Formula & Symmetry & System & Method & Remark & Result \\
\hline
SrAgCu & - & (11-20) film, about 11 Å thick, with Au for the outermost Ag & hybrid DFT (HSE06) & - & work function Φ 3.0 eV \\
L12 VCo$_{3}$ & - & Ti$_\text{V}$ defect, 1 out of 8 & DFT (r2SCAN) & doubtful: the cells may be in different spin or electronic states, so their differences needn't come from the stated change & average of the 12 shortest interatomic distances from the doping site 2.494 Å \\
CaZn2Bi2 & P-3m1 & (10-11) surface, 10.4 Å film & DFT-PBEsol & - & E$_{surf}$ 0.3 J m⁻² \\
nickel tungsten oxide & P2/c & Hf$_\text{W}$ defect, 1 out of 4 & DFT-PBEsol & not the ground state & cell spin magnetic moment 6 μB; largest single-site spin moment (m$_{max}$) 1.357 μB \\
Pt3CuAl6 & P3m1 & neutral B interstitial, 40-atom cell & HISS & - & near-Fermi-level density of states (DOS, window half-width ≈ 0.4 eV) 0.142 states/eV per atom \\
NaFeS$_{2}$O$_{8}$ & C2/m & V$_\text{S}^{×}$ defect, 36 atoms per supercell & GAM & not the ground state & calculated maximum gap around the Fermi energy 0.868 eV; calculated energy gap between occupied and unoccupied states 0.868 eV \\
Mn₂YGe₂ & I4/mmm, tetragonal & (100) surface plane, thickness t = 3.9 Å & DFT-PBEsol & - & near-Fermi-level density of states (DOS, window half-width ≈ 0.2 eV) 0.735 states/eV per atom; spin polarization near the Fermi level -36.55 %; largest single-site spin moment (m$_{max}$) 2.828 μB \\
IrAgCu6 & P4/mmm & neutral Cu vacancy (next to 2 Ag, 8 Cu and 2 Ir), 32-atom cell, from the pure elements & TM & doubtful: it includes the strain energy of another functional's geometry & ΔE$_{f}$ 1.7 eV \\
BaCa$_{2}$Au$_{2}$ & Cmc2$_{1}$ & (110) slab, film 8.3 angstroms in thickness & hybrid DFT (HSE06) & doubtful: it includes the strain energy of another functional's geometry & E$_{surf}$ 0.6 J m⁻² \\
K$_{2}$LaReN$_{4}$ & I$\bar{4}$ & (100) slab, film 12.1 angstroms in thickness & DFT (r2SCAN) & - & mean nearest-neighbor separation 2.120 Å; height difference between the highest and lowest nuclei in the film 11.05 Å; shortest interatomic contact 1.802 Å \\
Heusler NbCo$_{2}$Al & - & Sn$_\text{Nb}$ defect, 1 out of 8 & DFT (r2SCAN) & - & unit-cell edge length a 5.936 Å; average of the 8 shortest interatomic distances from the doping site 2.605 Å; volume change per atom 0.309 % \\
Ba2AuGa3Al4 & P-4m2 & neutral Al-on-Ga antisite (4-fold site), 30-atom cell, from the pure elements & BEEF-vdW & doubtful: it includes the strain energy of another functional's geometry & ΔE$_{f}$ 0.2 eV \\
TiNbGe$_{2}$Si$_{2}$ & C2 & (100) slab, film 6.4 angstroms in thickness & DFT (r2SCAN) & - & E$_{surf}$ 1.8 J m⁻² \\
rutile germanium(IV) oxide & P4$_{2}$/mnm & Co$_\text{Ge}$ defect, 1 out of 8 & DFT (r2SCAN) & doubtful & energy of substitution 2.5 eV \\
MnFeSi$_{2}$ & P2$_{1}$ & - & DFT (r2SCAN) & - & near-Fermi-level density of states (DOS, window half-width ≈ 0.4 eV) 0.511 states/eV per atom; spin polarization near the Fermi level -55.10 %; largest single-site spin moment (m$_{max}$) 2.050 μB \\
Ca3TeO6 & P21/c & H substituting for O (site 2 of 3), 1 in 24 & DFT-PBEsol & - & energy of substitution 4.4 eV \\
BaAgSb & I4$_{1}$md & (100) slab, film 4.7 angstroms in thickness & hybrid DFT (HSE06) & - & conduction band minimum below the vacuum level 1.5 eV \\
Sc$_{4}$Ru$_{3}$Pd & P4/mmm & Cu$_\text{Pd}$ defect, 1 out of 4 & hybrid DFT (HSE06) & - & near-Fermi-level density of states (DOS, window half-width ≈ 0.4 eV) 0.385 states/eV per atom \\
BiSO$_{3}$F & P2$_{1}$/m & (100) slab, film 9.1 angstroms in thickness & DFT-PBEsol & - & valence band maximum below the vacuum level 6.7 eV \\
γ-manganese monoselenide & - & (10$\bar{1}$0) slab, film 3.6 angstroms in thickness & SCAN+rVV10 & not the ground state & largest single-site spin moment (m$_{max}$) 4.504 μB \\
PdNiGe & P4/nmm & - & DFT-PBEsol & - & near-Fermi-level density of states (DOS, window half-width ≈ 0.4 eV) 0.231 states/eV per atom \\
Ga$_{12}$Al$_{6}$As$_{11}$TeSb$_{6}$ & P31m & - & r²SCAN+D3(BJ)-ATM & - & calculated energy gap between occupied and unoccupied states 0.000 eV \\
NbVSb4 & Cm & (010) surface, 7.2 Å film & MACE-MPA-0 (machine-learned potential) & - & E$_{surf}$ 1.0 J m⁻² \\
HSbS$_{2}$ & P$\bar{1}$ & V$_\text{S}^{×}$ defect (next to 1 H), pure-element reservoirs, 32-atom supercell & DFT (r2SCAN) & doubtful: it includes the strain energy of another functional's geometry & ΔE$_{f}$ 1.1 eV \\
Ti$_{3}$CuGa$_{3}$ & C2/m & Ti$_\text{Ga}^{×}$ defect (next to 1 Cu, 3 Ga and 7 Ti), 42 atoms per supercell & vdW-DF3-opt1 & - & near-Fermi-level density of states (DOS, window half-width ≈ 0.4 eV) 0.784 states/eV per atom \\
Sc$_{2}$TiVO$_{6}$ & R3 & v$_\text{V}^{×}$ defect, 40 atoms per supercell & DFT (r2SCAN) & not the ground state & cell spin magnetic moment 7 μB; largest single-site spin moment (m$_{max}$) 1.743 μB \\
AgNiPtO$_{4}$ & Imma & V$_\text{Ni}^{×}$ defect, 28 atoms per supercell & PBEsol+DMFT & - & largest persistent d-electron local moment in the paramagnet 1.518 μB; max. instantaneous d moment 1.690 μB \\
Sc2ZrN3 & P-3m1 & (10-10) surface, 8.3 Å film & hybrid DFT (HSE06) & - & calculated bandgap 0.0 eV \\
ScCu4ZnAl2 & P4/mmm & neutral Cu vacancy, 32-atom cell, from the pure elements & DFT-PBEsol & - & ΔE$_{f}$ 0.5 eV \\
ZrTiAs$_{2}$ & P6$_{3}$mc & - & DFT-PBEsol & - & compression modulus 129 GPa \\
Ag$_{4}$Cu & - & (001)-oriented slab, approximately 9 Å thick, {111} in cubic notation & DFT-PBEsol & - & unit-cell edge length a 4.878 Å; cell parameter along the b axis 7.408 Å; mean nearest-neighbor separation 2.698 Å; vertical height h between the lowest and highest atoms 6.961 Å \\
In$_{2}$AlPSb$_{2}$ & Pm & - & PET-OMAD-S (machine-learned potential) & - & transverse elastic wave velocity in the polycrystal 2.090 km s⁻¹; θ$_{D}$ from elastic constants 225.9 K \\